Computed values

amorphous SiO2 with 4.1 OH groups/nm², surface O atom (bonded to H and Si, and to Si of the adsorbate; donating an H bond to O; 0.1 Å below the adsorbate-free surface's top heavy atom) beside intact adsorbed SiF2, surface coverage 0.69 nm⁻² / r2SCAN ΔSCF on r2SCAN+rVV10 geometries (remark: its lab check passed, but had no case like this; one small patch, and a learned potential made the glass; the surface is metastable, as it has a lower form; at best metastable, as a reacted form is lower) / binding energy E_b of the oxygen 1s level with respect to the vacuum level of the surface without adsorbates (calibrated to one measured line): 538.87 eV / oxygen 1s core-electron binding energy shift (ΔCEBE) from the same level in the substrate: 0.66 eV / O 1s XPS shift due to initial-state effects, measured from the substrate's own peak: 0.61 eV / final-state relaxation term in BE(O 1s) − BE(substrate O 1s): 0.05 eV
RuAl (ruthenium aluminide) in Pm-3m, no. 221, Fe dopant on a Ru site, element-rich limits at μ_i = μ_i(pure element) or where a vacancy formation energy reaches zero, other compounds neglected / RPBE on r2SCAN geometries (remark: not checked against measurements) / solution energy of Fe under Ru-rich conditions, relative to bulk Fe: 0.50 eV / solution energy of Fe under Al-rich conditions, relative to bulk Fe: -0.77 eV
gaseous Hf(OMe)4(NCMe), NCMe: acetonitrile / PBE0-D3(BJ) / d_min(Hf-O), central atom to ligand: 1.920 Å / upper end of the range of central Hf to ligand O distances: 1.954 Å / coordination bond length Hf-N, central atom to ligand: 2.470 Å / q_IAO of the central Hf: 1.55 e / q(Hf) of the central atom from Bader analysis: 2.71 e
gaseous CClBrI, name: bromochloroiodomethyl radical / ωB97X-D3(BJ) / Hirshfeld charge on C: -0.10 e / Hirshfeld charge on Cl: 0.01 e / Hirshfeld charge on Br: 0.02 e / Hirshfeld charge on I: 0.07 e / Hirshfeld spin population on the C atom: 0.61 / Hirshfeld spin population on the Cl atom: 0.15
amorphous Al2O3 with 7.2 OH/nm², reaction [C4H9O3P]H* + Mo(NtBu)2(NMe2)2 → [C4H9O3P]Mo(NtBu)2(NMe2)* + HNMe2 (Mo(NtBu)2(NMe2)2 = bis(tert-butylimido)bis(dimethylamido)molybdenum) at a full inhibitor layer of butylphosphonic acid (bound by BuPO3H2 + OH* → PC4H10O3* + H2O; 5.4 per nm²), 1.11 nm² supercell / HSE06-D3(BJ)//r2SCAN+rVV10 (remark: not checked against measurements; one patch of a glass that a learned potential made; the reference layer relaxed to a lower form; the slab has a lower form) / transition-state energy relative to the separated reactants: 0.54 eV
gas-phase dissociative electron attachment e⁻ + Ga(O)Me → GaMe + O⁻ / CCSD(T)//ωB97X-D3(BJ) (remark: not checked against measurements) / thermochemical threshold at 0 K: 3.06 eV
C-type yttrium(III) oxide, O self-interstitial, charge +1, spin 1/2, about C1 symmetry, nucleus: O with 1 O at 1.32 Å and 3 Y at 2.31 to 2.60 Å, 1.32 Å from the atom with the most spin / PBEsol on HSE06 geometries (remark: the sign means little, as η is near 1) / nuclear quadrupole coupling constant of ¹⁷O: -14.4 MHz
gaseous Zr(NMe2)3, name: tris(dimethylamido)zirconium / ωB97M-V without VV10//ωB97X-D3(BJ) / electric dipole moment: 0.31 D